{"formula": "α-aluminum(III) oxide", "case": "O self-interstitial complexed with H at an interstitial site (O_i–H_i), charge 0, spin 1/2, about C1 symmetry, nucleus: Al with 6 O at 1.84 to 2.06 Å, 1.89 Å from the atom with the most spin", "xc": "PBEsol on HSE06 geometries", "remark": "this charge is never the stable one; the sign means little, as η is near 1", "quadrupole coupling constant CQ(²⁷Al) [MHz]": -5.44}
{"formula": "an As dangling bond (backed by one Al, one Ga and one In) near the interface of Al2O3 on As-terminated In0.5Ga0.5As(001)", "case": "1.1 Å into the In0.5Ga0.5As from interface 1, the upper As-terminated (001) face of In0.5Ga0.5As against Al2O3, total charge +1, reaction: As-H + H on an anion → bare As + H2", "xc": "r2SCAN", "remark": "one path at one site in one model; the bonds that change differ from those named; only H's modes are counted; not checked against measurements", "ZPE correction to the forward barrier (H) [eV]": -0.118, "ΔZPE of the forward barrier for D [eV]": -0.084, "ZPE correction to the reverse activation energy (H) [eV]": -0.048, "ΔE_ZPE,rev (D) [eV]": -0.034, "ZPE(final state) − ZPE(initial state), H isotope [eV]": -0.070, "zero-point energy correction to the reaction energy, with deuterium [eV]": -0.050}
{"formula": "zinc-blende boron nitride", "case": "substitutional Co on the B site (Co_B), q = -1, spin state 2S = 3", "xc": "HSE06 (partly with r²SCAN force constants) + T-matrix", "remark": "not checked against measurements; the defect's scattering is probably a little low; a weak resonance can come from the cell's size; leaves out scattering by the defect's spin or reorientation", "frequency of resonant phonon scattering [THz]": 7.1}
{"formula": "alpha-diplatinum silicide", "xc": "r2SCAN", "remark": "not checked against measurements", "(ρ₀λ)_a, constant mean free path [×10⁻¹⁶ Ω m²]": 17.1, "ρ₀λ product along c (constant mean free path approximation) [×10⁻¹⁶ Ω m²]": 6.23, "ρλ averaged over directions at constant λ [×10⁻¹⁶ Ω m²]": 10.8}
{"formula": "indium gallium zinc oxide", "sg": "P2/m, no. 10", "case": "substitutional Si on the Ga site complexed with substitutional N on the O site (Si_Ga–N_O), Ga and Zn ordered in rows, charge +1, C1 symmetry, local vibrational mode: the 2nd highest of 4, shared by the defect's N and Si", "xc": "r2SCAN", "KE(defect Si)/KE(mode)": 0.40, "KE(defect N)/KE(mode)": 0.28, "mode kinetic energy fraction on O at 1.67 Å from the defect's Si": 0.27}
{"formula": "Mo(OH)(ads) + H(ads) → Mo(ads) + H2O(ads) on Si-terminated Mo3Si(110)", "xc": "harmonic transition-state theory on r²SCAN+rVV10//rev-vdW-DF2", "remark": "the same calculation in rev-vdW-DF2 missed its lab check on barriers; the saddle is only one stage's, and another may be higher; DFT didn't follow the whole path", "base-10 logarithm of the per-site forward rate constant in s⁻¹ at 200 °C and unit coverages": -6.9, "base-10 logarithm of the per-site forward rate constant in s⁻¹ at 300 °C and unit coverages": -3.5, "base-10 logarithm of the per-site forward rate constant in s⁻¹ at 400 °C and unit coverages": -1.1, "common logarithm of the rate constant of the back reaction in s⁻¹ per site, at 300 °C and unit coverages": 5.2}
{"formula": "amorphous Zr2Al2O7 with one added Mo atom", "case": "charge +3, Fermi level at the gap centre, ⟨lowest-energy site⟩ averaged over the simulation cells", "xc": "PBEsol on r²SCAN geometries", "remark": "not checked against measurements; a learned potential made the glass", "E_sol (ref. bulk Mo) [eV]": 1.33, "insertion energy relative to an isolated Mo atom [eV]": -5.79}
{"formula": "4H-carborundum", "case": "substitutional Ga on the Si site (Ga_Si), polytype 4H, site Si_h, q = -1, N_def = 1E20 cm^-3, carrier scattering excluded, direction-averaged", "xc": "PBEsol (partly with r²SCAN force constants) + T-matrix and Boltzmann transport", "remark": "the same calculation in r2SCAN missed its lab check on dopants that give free carriers; the defect's scattering is probably a little low; from a small supercell, whose images affect the defect strongly", "lattice thermal conductivity at 300 K with defect scattering from force-constant changes only [W/m-K]": 368}
{"formula": "the aqueous cleavage of the Si-O bond of Si(NH2)2(OH)-OSiH3 (a cluster model of silicon oxynitride) by water (helped by H3PO4)", "case": "3 further explicit waters, etchant at 1 mol/L, associative path", "xc": "PBE0-D3(BJ)/SMD//B3LYP-D4", "remark": "this method missed its lab check", "Gibbs energy of the eighth intermediate relative to the separated reactants (adduct, 25 °C) [kJ/mol]": -18.6, "Gibbs energy of the ninth transition state relative to the separated reactants (Si-O breaks, 25 °C) [kJ/mol]": -5.6, "relative Gibbs energy of the post-reaction complex (25 °C, separated reactants as zero) [kJ mol⁻¹]": -54.5}
{"formula": "first transition state in the aqueous cleavage of the Si-Si bond of SiH2-SiH2 in the ring SiH2(SiH2)5 (a cluster model of amorphous silicon) by OH⁻", "case": "3 further explicit waters, etchant at 1 mol/L, associative path; at this point: Si-O forms", "xc": "B3LYP-D4/C-PCM", "internuclear distance of the scissile Si–Si bond to the leaving group [Å]": 2.343, "imaginary frequency magnitude [cm-1]": 100, "r(Si–O, forming) [Å]": 2.310, "angle θ between the incipient bond and the bond to the leaving group (LG) [degrees]": 84}
{"formula": "Zn in place of one Al atom 4.7 Å below the Al-terminated θ-CuAl2(001) surface", "xc": "rev-vdW-DF2", "Δz of Zn from the topmost clean-surface atoms (positive outward) [Å]": -4.69, "Zn off-centering distance [Å]": 0.01, "minimum Zn–Cu interatomic distance [Å]": 2.59, "minimum Zn–Al interatomic distance [Å]": 2.70, "Zn Bader charge [e]": -0.13, "maximum atomic displacement d_max in the host [Å]": 0.05}
{"formula": "MoF6/Cu2O(111) adsorption system with a bare substrate", "case": "not dissociated, surface concentration 0.81E14 cm-2", "xc": "r²SCAN+rVV10", "remark": "partly dissociated, with a bond stretched by over 18%; the gap nearly closes, so it's sensitive to the cell and method; distant slab atoms move, so it may depend on the cell's size; the surface is metastable, as it has a lower form", "shortest adsorbate–surface Mo–O distance [Å]": 1.96, "shortest adsorbate–surface F–Cu distance [Å]": 1.85, "largest change in Mo-F bond length on adsorption [Å]": 0.425}
{"formula": "bare (100) face of TiN", "case": "inhibitor layer of methanesulfonic acid (bound by MeSO3H → CH3SO3* + ½ H2), lateral cell area: 1.78 nm²", "xc": "optB88-vdW//r²SCAN+rVV10", "remark": "r2SCAN+rVV10 missed its lab check on layers' densities and losses", "stepwise reaction energy per added molecule for a coverage increase from 0 to 0.6 molecules/nm² [eV]": -2.86, "stepwise reaction energy per added molecule for a coverage increase from 0.6 to 1.1 molecules/nm² [eV]": -2.93, "stepwise reaction energy per added molecule for a coverage increase from 1.1 to 1.7 molecules/nm² [eV]": -2.97, "stepwise reaction energy per added molecule for a coverage increase from 1.7 to 2.2 molecules/nm² [eV]": -2.87, "stepwise reaction energy per added molecule for a coverage increase from 2.2 to 3.4 molecules/nm² [eV]": -2.84, "stepwise reaction energy per added molecule for a coverage increase from 3.4 to 3.9 molecules/nm² [eV]": -2.83}
{"formula": "amorphous SiO2 with one added Cu atom", "case": "charge -1, Fermi level at the gap centre, ⟨lowest-energy site⟩ averaged over the simulation cells", "xc": "DD-PBE0 on r²SCAN geometries", "remark": "not checked against measurements; a learned potential made the glass", "insertion energy relative to an isolated Cu atom [eV]": 2.19}
{"formula": "rocksalt MgO with 8 Mg replaced by Be in a supercell of 16 formula units", "case": "most stable of the configurations tested, unstressed, P1 space group", "xc": "r²SCAN+rVV10", "remark": "not checked against measurements; the rock-salt cell is probably only metastable; the rock-salt cell is far from its ideal form", "effective coordination number of Mg": 5.2, "Δr_max(Mg) from the ideal site [Å]": 0.72, "Δr_max(O) from the ideal site [Å]": 0.92}
{"formula": "e + RhOF → F + RhO+ + 2e (dissociative ionization, gas phase)", "xc": "r²SCAN-D4//ωB97X-D3(BJ)", "remark": "not checked against measurements", "0 K thermochemical threshold energy [eV]": 12.99}
{"formula": "amorphous In-Ga-Zn oxide (In:Ga:Zn = 3:2:1)", "case": "In atom (with a share of the trapped electrons; neighbours O at 2.21, 2.25, 2.33 and 2.35 Å; nearest metal Ga at 3.17 Å; 1.75 Å from the defect) at an O vacancy (charge 0; the missing O was bonded to 2 In and 1 Ga; nearest metals In at 1.8 Å, In at 2.3 Å, Ga at 2.6 Å, Ga at 3.0 Å and Ga at 3.3 Å)", "xc": "LAK on r²SCAN geometries", "remark": "such values missed their lab check, which had only other elements; a learned potential made the glass; it may ionize in a larger cell", "¹¹⁵In NQCC (C_Q) [MHz]": -187, "quadrupole asymmetry parameter η": 0.62}
{"formula": "substitutional N at the O site in a-InGaZnO with In:Ga:Zn = 4:2:3", "case": "threefold O site in the pristine host with Ga at 1.85 Å and In at 2.09 and 2.14 Å, EF = EC, ½N2 and ½O2 as references", "xc": "r2SCAN", "remark": "a learned potential made the glass; not checked against measurements, and a related check on crystals missed; one site in one model", "E^f (q = +1) [eV]": 5.58}
{"formula": "Si(100)-(2×1), with one F on each dimer atom", "case": "etch step (*Si)SiF3 + H(g) → *Si• + SiHF3(g) (H• breaking the last Si-Si back bond; once the site has reacted with 2 F2), 1.18 nm² cell", "xc": "rev-vdW-DF2//r²SCAN+rVV10", "remark": "not checked against measurements", "reactant adsorption energy before reaction (negative means binding) [eV]": -0.04, "overall reaction energy, separated reactants to separated products [eV]": -1.85, "energy of reaction from the isolated reactants to the adsorbed products, without desorption [eV]": -2.23, "desorption energy (E_des) of the gas-phase product [eV]": 0.38}
{"formula": "iPrOH adsorbed on bare CoSi2(111), ending in a Si-Co-Si trilayer", "case": "coverage 0.91 per nm², intact", "xc": "r²SCAN+rVV10", "energy cost of deforming the surface to its adsorbed geometry [eV]": 0.06, "adsorbate deformation energy [eV]": 0.15, "adsorbate-surface interaction energy E_int at the adsorbed geometry [eV]": -1.19, "non-local van der Waals contribution to the adsorption energy [eV]": -0.32}
{"formula": "epitaxial Zn strained to the in-plane lattice of Ag(100)", "case": "film thickness of 3 monolayers", "xc": "r²SCAN+rVV10", "WF [eV]": 4.15, "shortest interfacial bond length to substrate Ag [Å]": 2.74, "Bader charge per atom in the first layer [e]": 0.14, "size of the outermost atomic layer's Hirshfeld spin moment, per atom [μ_B]": 0.00}
{"formula": "F2 adsorbed on fluorinated monoclinic ZrO2(-111), with 18.0 F per nm²", "case": "coverage 0.75 per nm², reacted: split into 2 × F (on Zr), 1 F-F bond opened", "xc": "rev-vdW-DF2//r²SCAN+rVV10", "remark": "not checked against measurements; the surface is metastable, as it has a lower form; other products may be lower", "adsorption energy of the reacted state relative to the gas-phase molecule (negative if exothermic) [eV]": -2.40}
{"formula": "an adatom of K on free-standing monolayer 2H-WSe2", "xc": "HSE06", "remark": "depends on the cell's size; not checked against measurements", "binding energy of the free neutral atom to the sheet (positive if bound) [eV]": 0.90}
{"formula": "In-Ga-Zn oxide (amorphous, 10:1:1 metal atomic ratio)", "case": "In atom (bonded to 5 O at 2.09 to 2.27 Å), pristine structure from quench run 2", "xc": "HSE06 on r²SCAN geometries", "remark": "such values missed their lab check, which had only other elements; a learned potential made the glass", "¹¹⁵In NQCC (C_Q) [MHz]": -133}